HoBa₂SbO₆ (space group Fm3̄m); rVV10+U (remark: not the ground state; doubtful: the run may have ended in a false, metastable or unconverged electronic or spin state); theoretical energy gap 0.00 eV
MgScAg4 (space group F-43m); PBEsol; theoretical energy gap 0.00 eV
La3LuO6 (space group P3m1), +3.6% uniaxial strain along [0001], other dimensions held; r2SCAN; theoretical energy gap 4.20 eV
intermetallic Mg₅Li (space group P6̄2m), same cell size and shape as Mg₅Zn; PBEsol; theoretical energy gap 0.00 eV
HfSnPtSe6 (space group R3), -2.4% biaxial strain in the (0001) plane; r2SCAN+rVV10; theoretical energy gap 0.97 eV
AgCuIn2Se2Te2 (space group C2); LDA; theoretical energy gap 0.00 eV
indium gallium antimonide (InGa₅Sb₆) (space group R3), under biaxial strain of -1% in the (0001) plane; GW (G0W0 from r2SCAN); theoretical energy gap 0.65 eV
zirconium molybdenum titanium silicide (ZrMoTi₂Si₄) (space group Pm); HSE06; theoretical energy gap 0.00 eV
SrTiF6 (space group R-3m), -0.75% biaxial strain in the (0001) plane; GLLB-SC; theoretical energy gap 7.47 eV
RbGeH3 (space group P21/m); r2SCAN; theoretical energy gap 2.71 eV
L12 CrNi3 (space group Pm-3m), +1% uniaxial strain along [001]; r2SCAN; theoretical energy gap 0.00 eV
intermetallic Ba₄Pt₄Zn₃Cd (space group Imm2); r2SCAN; theoretical energy gap 0.00 eV
Sc2GaZr3N6 (space group C2/m); HSE06; theoretical energy gap 0.00 eV
CuNO₃ (space group R3̄c); GW (G0W0 from HSE06); theoretical energy gap 2.63 eV
barium strontium oxide (Ba₃SrO₃) (space group R3m); GW (G0W0 from PBE); theoretical energy gap 0.49 eV
strontium platinum hydride (Sr₂PtH₄) (space group I4/mmm); LDA; theoretical energy gap 1.13 eV